Simulation summary

compound  symmetry  system  theory  remark  defect formation energy [eV]
In3Se2S  P3m1  neutral antisite selenium on the sulfur sublattice (Se(S)) (site 2 of 2), 36 atoms per supercell, pure elements as reference  HSE06+D3(BJ)  doubtful: it includes the strain energy of another functional's geometry  0.2
CaYPd6  P4/mmm  neutral Pd vacancy (next to 2 Ca, 8 Pd and 2 Y), 32-atom cell, from the pure elements  DFT (r2SCAN)  -  1.2
Pb4Mg3S7  R-3m  neutral magnesium vacancy (V(Mg)) (site 1 of 2), 42 atoms per supercell, pure elements as reference  DFT (LDA)  doubtful: it includes the strain energy of another functional's geometry  3.9
AuLaSTe  Pbcm  neutral gold vacancy (V(Au)), 32 atoms per supercell, pure elements as reference  vdW-DF-cx  doubtful: it includes the strain energy of another functional's geometry  0.5
Zn3Au2Rh  P4/mmm  neutral antisite zinc on the gold sublattice (Zn(Au)), 24 atoms per supercell, pure elements as reference  PET-OMAD-S (machine-learned potential)  -  0.3
ordered K2CuAs0.5Sb0.5  Amm2  neutral potassium vacancy (V(K)) (site 2 of 2), 32 atoms per supercell, pure elements as reference  DFT (r2SCAN)  -  1.5
Zn2CuIrBa4  P-6m2  neutral copper vacancy (V(Cu)), 32 atoms per supercell, pure elements as reference  r²SCAN+SOC  doubtful: it includes the strain energy of another functional's geometry  0.5
ZnCd5S5Se  Cm  neutral antisite selenium on the sulfur sublattice (Se(S)) (site 4 of 5), 36 atoms per supercell, pure elements as reference  DFT (r2SCAN)  -  0.1
Pd4MgSb  C2/m  neutral antisite palladium on the magnesium sublattice (Pd(Mg)), 36 atoms per supercell, pure elements as reference  hybrid DFT (HSE06)  doubtful: it includes the strain energy of another functional's geometry  1.2
Cd6SeTe5  P1  neutral tellurium vacancy (V(Te)) (site 4 of 5), 24 atoms per supercell, pure elements as reference  MACE-MPA-0 (machine-learned potential)  -  2.4
La2MgCa  P4mm  neutral antisite calcium on the magnesium sublattice (Ca(Mg)), 32 atoms per supercell, pure elements as reference  DFT-PBEsol  -  0.4
Ru6TaTi5  Immm  neutral antisite ruthenium on the titanium sublattice (Ru(Ti)) (site 1 of 3), 24 atoms per supercell, pure elements as reference  DFT-PBEsol  -  2.6
Nb5Ta6  C2/m  neutral niobium vacancy (V(Nb)) (next to 3 Nb and 5 Ta), 33-atom cell, Ta-rich growth conditions  PET-OMAD-S (machine-learned potential)  -  2.8
Mo2NbTa4C7  Cm  neutral carbon vacancy (V(C)) (next to 1 Mo, 2 Nb and 3 Ta), 42 atoms per supercell, pure elements as reference  DFT (r2SCAN)  -  0.4
ZnPdSrGe2  I-4m2  neutral helium at an interstitial site (He(i)), 25 atoms per supercell, pure elements as reference  MS-PBEl  doubtful: it includes the strain energy of another functional's geometry  1.8
Ca8As5S  I-4  neutral arsenic vacancy (V(As)) (site 1 of 2), 28 atoms per supercell, pure elements as reference  DFT (LDA)  doubtful: it includes the strain energy of another functional's geometry  1.8
CaHf3N4  P63/mmc  neutral N interstitial, 48-atom cell, from the pure elements  DFT-PBEsol  -  2.3
Fe2YBSi  I4mm  neutral iron vacancy (V(Fe)), 25 atoms per supercell, pure elements as reference  DFT-PBEsol  doubtful: it relaxed to a cell whose proportions differ from the given one's by over 8%  2.2
SnSrLi2Se4  I-42m  neutral antisite strontium on the lithium sublattice (Sr(Li)), 32 atoms per supercell, pure elements as reference  rev-vdW-DF2  doubtful: it includes the strain energy of another functional's geometry  -0.2
Ga2ZnLa2  C2/m  neutral native gallium interstitial (Ga(i)), 30 atoms per supercell, pure elements as reference  DFT (r2SCAN)  -  0.6
Cu2Pt3Ba  P6/mmm  neutral copper vacancy (V(Cu)), 36 atoms per supercell, pure elements as reference  hybrid DFT (HSE06)  doubtful: it includes the strain energy of another functional's geometry  1.0
Al3Pt  Cmcm  neutral aluminum vacancy (V(Al)) (3-fold site), 32-atom cell, Al-rich growth conditions  DFT-PBEsol  -  1.5
Cr3Se4  P-1  neutral selenium vacancy (V(Se)) (4-fold site), 28-atom cell, Cr-rich growth conditions  PET-OMat-S (machine-learned potential)  doubtful  1.7
Zn4Cd3S7  Cm  neutral zinc vacancy (V(Zn)) (site 4 of 4), 28 atoms per supercell, pure elements as reference  PET-OMat-S (machine-learned potential)  -  4.1
Cu2Pt2Y  I4/mmm  neutral platinum vacancy (V(Pt)), 25 atoms per supercell, pure elements as reference  PET-OMAD-S (machine-learned potential)  -  1.6
In3CuAu12  Amm2  neutral nitrogen at an interstitial site (N(i)), 32 atoms per supercell, pure elements as reference  vdW-DF3-opt1  doubtful: it includes the strain energy of another functional's geometry  2.5
Ga6N5P  R3  neutral gallium vacancy (V(Ga)) (site 3 of 4), 24 atoms per supercell, pure elements as reference  r²SCAN+D4  doubtful: it includes the strain energy of another functional's geometry  4.8
W3V  Fm-3m  neutral tungsten vacancy (Vac(W)) (next to 8 W), 32-atom cell, W-rich growth conditions  DFT-PBEsol  -  4.5
MnAgLi2Cl6  P1  neutral antisite silver on the lithium sublattice (Ag(Li)) (site 2 of 2), 30 atoms per supercell, pure elements as reference  MACE-MPA-0 (machine-learned potential)  -  2.7
Nb4B2SnP  P-6m2  neutral phosphorus vacancy (V(P)), 32 atoms per supercell, pure elements as reference  SevenNet-0 (machine-learned potential)  -  2.4
Ge5Si  P2/m  neutral Si interstitial, 72-atom cell, Si-rich  DFT (r2SCAN)  doubtful  4.3
ordered GaAs0.375Sb0.625  P1  neutral arsenic vacancy (V(As)) (site 1 of 3), 32 atoms per supercell, pure elements as reference  hybrid DFT (HSE06)  doubtful: it includes the strain energy of another functional's geometry  3.2